Simulation summary

According to r2SCAN, Mg<sub>2</sub>MoO<sub>5</sub> (space group Cc, #9) has a total magnetic moment per atom of 0.00 μ_B/atom.
According to derived from diffusion Monte Carlo on cohesion (with LDA's fixed nodes) and from the RPA on formation and cohesion (on r2SCAN's orbitals), O<sub>5</sub>PSb (space group C2/c, #15) has an amount by which the random phase approximation underestimates the cohesive energy of 0.32 eV atom⁻¹.
At the r2SCAN level, monoclinic Cu<sub>2</sub>S<sub>3</sub>Si (space group Cc, #9) shows a shear modulus of 39 GPa and an elastic modulus of 103 GPa.
At the r2SCAN+U level, LiNiO<sub>2</sub> (space group I4<sub>1</sub>/amd, #141) shows a maximum altermagnetic spin splitting of 0.20 eV, a mean altermagnetic spin-splitting energy ⟨ΔE⟩ of 0.040 eV and an altermagnetic (AM) stabilisation energy ΔE = min(E<sub>non</sub>-AM) − min(E<sub>AM</sub>) of 4.5 meV per magnetic atom.